With r2SCAN + spin-orbit coupling, we obtain for orthorhombic NbVAl [Imma, orthorhombic] a m_orb(V) for M ∥ a of -0.027 μ_B.
With r2SCAN + spin-orbit coupling, we obtain for tetragonal Mn₃Rh₄Ge [I4/mmm, tetragonal] an orbital magnetic moment of rhodium with spins along c of 0.002 μ_B, an orbital magnetic moment of germanium with spins along c of 0.002 μ_B, a m_orb(Rh) for M ∥ a of 0.004 μ_B and a m_orb(Ge) for M ∥ a of 0.002 μ_B.
With r2SCAN + spin-orbit coupling, we obtain for orthorhombic Ni₁₄IrZn [Amm2, orthorhombic] an orbital magnetic moment of iridium with spins along c of 0.088 μ_B and a m_orb(Ir) for M ∥ a of 0.092 μ_B.
With r2SCAN + spin-orbit coupling, we obtain for tetragonal MnFePd₆ [P4/mmm, tetragonal] an orbital magnetic moment of manganese with spins along c of 0.013 μ_B, an orbital magnetic moment of iron with spins along c of 0.059 μ_B, a m_orb(Mn) for M ∥ a of 0.013 μ_B and a m_orb(Fe) for M ∥ a of 0.057 μ_B.
With r2SCAN + spin-orbit coupling, we obtain for orthorhombic NbCoRh [Ima2, orthorhombic] an orbital magnetic moment of rhodium with spins along c of 0.004 μ_B.
With r2SCAN + spin-orbit coupling, we obtain for tetragonal HfTiMnFe [P4mm, tetragonal] a m_orb(Fe) for M ∥ a of 0.045 μ_B.
With r2SCAN + spin-orbit coupling, we obtain for tetragonal Mn₂Ni₅Ga [I4/mmm, tetragonal] an orbital magnetic moment of manganese with spins along c of 0.013 μ_B and a m_orb(Mn) for M ∥ a of 0.015 μ_B.
Calculations on tetragonal Mg₃MnPd₄ [P4/mmm, tetragonal] with r2SCAN + spin-orbit coupling yield a m_orb(Mn) for M ∥ a of 0.011 μ_B and a m_orb(Mn) for M ∥ b of 0.011 μ_B.